First-principles data

## Ca<sub>4</sub>SbAsI<sub>2</sub> in P2/m
HSE06 results
calculated energy band gap: 1.7 eV

## indium uranium chloride In3UCl7 in Cm
HSE06 results
calculated energy band gap: 2.1 eV

## LiAg<sub>2</sub>NpS<sub>4</sub> in P2/m
HSE06 results
calculated energy band gap: 0.2 eV

## KTlCrO<sub>4</sub> in Cmcm
HSE06 results
calculated energy band gap: 2.8 eV

## C<sub>9</sub>H<sub>9</sub>BrCuN<sub>5</sub> in P-1
r2SCAN+rVV10 results
calculated energy band gap: 2.5 eV

## TaNS in R-3m
HSE06 results
calculated energy band gap: 1.5 eV

## LiTaF<sub>6</sub> (lithium hexafluorotantalate) in Fm-3m
HSE06 results
calculated energy band gap: 8.5 eV

## Cs<sub>2</sub>SrNb<sub>2</sub>O<sub>7</sub> in C2/m
HSE06 results
calculated energy band gap: 3.1 eV

## Dy<sub>5</sub>Ho<sub>3</sub>N<sub>8</sub> in R-3m
HSE06 results
remark: 4f levels left out
calculated energy band gap: 0.9 eV

## Y<sub>4</sub>Bi<sub>2</sub>AsSe in P2/m
r2SCAN+rVV10 results
calculated energy band gap: 0.0 eV

## Sr(SH)Cl in C2/m
HSE06 results
calculated energy band gap: 5.1 eV

## Sc<sub>2</sub>CoRu<sub>3</sub> in R-3m
r2SCAN results
calculated energy band gap: 0.0 eV

## MgSnF6 in Fm-3m
HSE06 results
calculated energy band gap: 7.6 eV

## SrMg<sub>2</sub>Ag<sub>4</sub> in I4/mmm
r2SCAN results
calculated energy band gap: 0.0 eV

## Bi2ZnTiO6 in P4mm
r2SCAN+rVV10 results
calculated energy band gap: 1.1 eV

## Rb<sub>3</sub>AgO<sub>3</sub> in P-1
HSE06 results
calculated energy band gap: 2.9 eV